Calculated properties

With DD-RSH-CAM, we obtain for the Li(Ca) defect in scheelite-type calcium selenate (remark: further charges may be stable) a transition level above valence band (+1/-1) of 2.41 eV and a transition level below conduction band (+1/-1) of 5.72 eV.
With r2SCAN+rVV10 with HSE06 band edges, we obtain for the S(Mo) defect in 3R-molybdenum sulfoselenide a transition level above valence band (0/-1) of 0.63 eV, a transition level below conduction band (0/-1) of 0.75 eV, a transition level above valence band (-1/-2) of 1.15 eV and a transition level below conduction band (-1/-2) of 0.23 eV.
Calculations on S(N)–F(N) in wurtzite gallium(III) nitride [P6_3mc, #186] with DFT-HSE06 yield a transition level above valence band (+3/+1) of 1.83 eV and a transition level below conduction band (+3/+1) of 1.37 eV.
With r2SCAN with HSE06 band edges, we obtain for Mg on Nd's site in LiTlNd2Mo4O16 [C2/c] (remark: further charges may be stable; 4f levels left out) a transition level above valence band (0/-1) of 1.01 eV and a transition level below conduction band (0/-1) of 2.80 eV.
With DFT-HSE06, we obtain for the F(O) defect in silicon diphosphate [P6_3/m, #176] (site 12i at 0.06 0.33 0.09) a transition level above valence band (+1/-1) of 4.46 eV and a transition level below conduction band (+1/-1) of 3.72 eV.
With r2SCAN+rVV10 with HSE06 band edges, we obtain for the V(Br) defect in ThBaBr6 [Pmma, #51] (site 2f at 0.25 0.5 0.04) (remark: further charges may be stable) a transition level above valence band (+1/0) of 3.23 eV and a transition level below conduction band (+1/0) of 0.77 eV.
Calculations on the V(Ge) defect in K2GeSe3 [P-1, #2] with r2SCAN+rVV10 with HSE06 band edges yield a transition level above valence band (+2/+1) of 0.50 eV, a transition level below conduction band (+2/+1) of 2.17 eV, a transition level above valence band (+1/0) of 0.67 eV, a transition level below conduction band (+1/0) of 2.00 eV, a transition level above valence band (0/-2) of 2.13 eV and a transition level below conduction band (0/-2) of 0.53 eV.
Calculations on Ti(Hf)–Sr(Hf) in ordered Hf0.5Zr0.5O2 [Pc, #7] (an ordered alloy) with DFT-HSE06 yield a transition level above valence band (-2/-3) of 4.23 eV, a transition level below conduction band (-2/-3) of 1.35 eV, a transition level above valence band (-3/-4) of 5.33 eV and a transition level below conduction band (-3/-4) of 0.25 eV.
With r2SCAN with HSE06 band edges, we obtain for the La(W) defect in rubidium lanthanum tungstate [C2/m, #12] (site 4h at 0 0.34 0.5) a transition level above valence band (-2/-3) of 2.62 eV and a transition level below conduction band (-2/-3) of 2.58 eV.
Calculations on V(Al)–N(O) in θ-aluminium oxide with DFT-HSE06 (remark: N_O–v_Al can rearrange into a lower defect) yield a transition level above valence band (+1/0) of 2.45 eV, a transition level below conduction band (+1/0) of 4.12 eV, a transition level above valence band (0/-2) of 2.66 eV and a transition level below conduction band (0/-2) of 3.91 eV.
With DFT-HSE06, we obtain for the Mo(V) defect in V2BaTeO8 [P2_1/c, #14] (site 4e at 0.49 0.16 0.41) a transition level above valence band (+1/0) of 2.27 eV, a transition level below conduction band (+1/0) of 1.61 eV, a transition level above valence band (0/-1) of 3.57 eV and a transition level below conduction band (0/-1) of 0.31 eV.
With DFT-HSE06, we obtain for Mg on Cu's site in 3R β-CuSCN [R3m] a transition level above valence band (+1/-1) of 1.47 eV and a transition level below conduction band (+1/-1) of 1.95 eV.
Calculations on H(i)–As(Si) in 4H-carborundum with DFT-HSE06 yield a transition level above valence band (+2/0) of 1.37 eV and a transition level below conduction band (+2/0) of 1.77 eV.
Calculations on S on In's site in chalcopyrite AgInS2 [I-42d] with DFT-HSE06 yield a transition level above valence band (+2/+1) of 0.27 eV, a transition level below conduction band (+2/+1) of 1.26 eV, a transition level above valence band (+1/0) of 0.45 eV, a transition level below conduction band (+1/0) of 1.08 eV, a transition level above valence band (0/-1) of 0.83 eV and a transition level below conduction band (0/-1) of 0.70 eV.
With DFT-HSE06, we obtain for the P(S) defect in ordered BeTe0.5S0.5 [I-42d, #122] (remark: further charges may be stable) a transition level above valence band (0/-1) of 0.65 eV and a transition level below conduction band (0/-1) of 2.34 eV.
Calculations on the Bi(Ga) defect in IGZO [R3m, #160] with DFT-HSE06 (remark: further charges may be stable) yield a transition level above valence band (+2/+1) of 1.03 eV, a transition level below conduction band (+2/+1) of 2.00 eV, a transition level above valence band (+1/0) of 1.46 eV and a transition level below conduction band (+1/0) of 1.57 eV.